PBE0-D3(BJ)/SMD//B3LYP-D4 gives the reaction CH3C(O)OOH + SiH(OH)(NH2)(SiH3) → CH3COOH + Si(OH)2(NH2)(SiH3) in aqueous solution (in pure water, 1 M undissociated molecules, continuum solvation only) (remark: checked against only a few measurements) a change in Gibbs energy on reaction at 25 °C of -438.2 kJ mol⁻¹.
DLPNO-CCSD(T)/CBS//B3LYP-D4 plus ωB97M-V/SMD solvation predicts that the aqueous reaction HF + H6O5Si3 (SMILES O[Si]1(O)O[SiH2]O[SiH2]O1) → SiF(OH)2(OSiH2OSiH2OH) (in pure water, 1 M undissociated molecules, continuum solvation only) (remark: checked against only a few measurements; the continuum hydrates HF too weakly) has a change in Gibbs energy on reaction at 25 °C of -19.2 kJ mol⁻¹.
r2SCAN-D4/SMD//B3LYP-D4 gives the reaction HF + Si(OH)2(CH2SiH3)2 → SiH3(CH3) + SiF(OH)2(CH2SiH3) in aqueous solution (in pure water, 1 M undissociated molecules, continuum solvation only) (remark: checked against only a few measurements; the continuum hydrates HF too weakly) a change in Gibbs energy on reaction at 25 °C of -142.6 kJ mol⁻¹.
ωB97M-V/C-PCM//B3LYP-D4 predicts that the reaction CH3C(O)OOH + SiH(GeH3)2(SiH3) → CH3COOH + SiH(GeH3)2(OSiH3) in aqueous solution (in pure water, 1 M undissociated molecules, continuum solvation only) (remark: checked against only a few measurements) has a change in Gibbs energy on reaction at 25 °C of -484.5 kJ mol⁻¹.
LC-ωPBE-D3(BJ)/SMD//B3LYP-D4 gives the aqueous reaction HCl + Sn(OH)3(OIn(OH)2(H2O)) → In(OH)3(H2O) + SnCl(OH)3 (undissociated molecules at 1 mol/L in pure water, no explicit solvent) (remark: checked against only a few measurements) a change in Gibbs energy on reaction at 25 °C of -52.2 kJ mol⁻¹.
DLPNO-CCSD(T)/CBS//B3LYP-D4 plus ωB97M-V/SMD solvation gives the reaction CH3C(O)OOH + GeH(GeH3)3 → CH3COOH + Ge(OH)(GeH3)3 in aqueous solution (in pure water, 1 M undissociated molecules, continuum solvation only) (remark: checked against only a few measurements) a change in Gibbs energy on reaction at 25 °C of -358.4 kJ mol⁻¹.
ωB97M-V/SMD//B3LYP-D4 predicts that the aqueous reaction CH3C(O)OOH + SiH(OH)2(SiH3) → CH3COOH + Si(OH)3(SiH3) (undissociated molecules at 1 mol/L in pure water, no explicit solvent) (remark: checked against only a few measurements) has a change in Gibbs energy on reaction at 25 °C of -452.0 kJ mol⁻¹ and an electronic energy change of the reaction of -461.5 kJ mol⁻¹.
LC-ωPBE-D3(BJ)/SMD//B3LYP-D4 gives the aqueous H2O + Si(OH)3(CH(SiH3)2) reaction that gives Si(OH)4 + SiH3(CH2SiH3) (in pure water, 1 M undissociated molecules, continuum solvation only) (remark: checked against only a few measurements) a change in Gibbs energy on reaction at 25 °C of -83.7 kJ mol⁻¹.
LC-ωPBE-D3(BJ)/SMD//B3LYP-D4 gives the reaction HF + SiH3Cl → HCl + SiH3F in aqueous solution (in pure water, 1 M undissociated molecules, continuum solvation only) (remark: checked against only a few measurements; the continuum hydrates HF too weakly) a change in Gibbs energy on reaction at 25 °C of -24.1 kJ mol⁻¹.
ωB97M-V/C-PCM//B3LYP-D4 gives the reaction HCl + GeF(OH)3 → HF + GeCl(OH)3 in aqueous solution (in pure water, 1 M undissociated molecules, continuum solvation only) (remark: checked against only a few measurements) a change in Gibbs energy on reaction at 25 °C of -2.9 kJ mol⁻¹.
DLPNO-CCSD(T)/CBS//B3LYP-D4 plus ωB97M-V/SMD solvation predicts that the aqueous reaction H2O + Y(OH)2(OSi(OH)3)(H2O) → Si(OH)4 + Y(OH)3(H2O) (undissociated molecules at 1 mol/L in pure water, no explicit solvent) (remark: checked against only a few measurements) has a change in Gibbs energy on reaction at 25 °C of 27.6 kJ mol⁻¹.
r2SCAN-D4/SMD//B3LYP-D4 predicts that the aqueous reaction H2O + Si(OH)(NHSiH3)3 → SiH3(NH2) + Si(OH)2(NHSiH3)2 (undissociated molecules at 1 mol/L in pure water, no explicit solvent) (remark: checked against only a few measurements) has a change in Gibbs energy on reaction at 25 °C of -39.7 kJ mol⁻¹.
DLPNO-CCSD(T)/CBS//B3LYP-D4 plus ωB97M-V/SMD solvation predicts that the aqueous HCl + Ge(OH)3(OGeF(OH)2) reaction that gives GeFCl(OH)2 + Ge(OH)4 (in pure water, 1 M undissociated molecules, continuum solvation only) (remark: checked against only a few measurements) has a change in Gibbs energy on reaction at 25 °C of -26.7 kJ mol⁻¹.
ωB97M-V/SMD//B3LYP-D4 gives the aqueous reaction H2O + Si(OH)3(SiH3) → Si(OH)4 + SiH4 (undissociated molecules at 1 mol/L in pure water, no explicit solvent) (remark: checked against only a few measurements) a change in Gibbs energy on reaction at 25 °C of -129.6 kJ mol⁻¹ and an electronic energy change of the reaction of -115.5 kJ mol⁻¹.
DLPNO-CCSD(T)/CBS//B3LYP-D4 plus ωB97M-V/SMD solvation gives the aqueous reaction Si(NH2)3(N(CH3)(SiH3)) + H3PO4 → SiH3(NHCH3) + Si(NH2)3(OP(O)(OH)2) (in pure water, 1 M undissociated molecules, continuum solvation only) (remark: checked against only a few measurements) a change in Gibbs energy on reaction at 25 °C of -82.3 kJ mol⁻¹.
ωB97M-V/SMD//B3LYP-D4 predicts that the aqueous HF + Zr(OH)3(OSi(OH)3) reaction that gives Si(OH)4 + ZrF(OH)3 (in pure water, 1 M undissociated molecules, continuum solvation only) (remark: checked against only a few measurements; the continuum hydrates HF too weakly) has a change in Gibbs energy on reaction at 25 °C of -42.5 kJ mol⁻¹ and an electronic energy change of the reaction of -33.7 kJ mol⁻¹.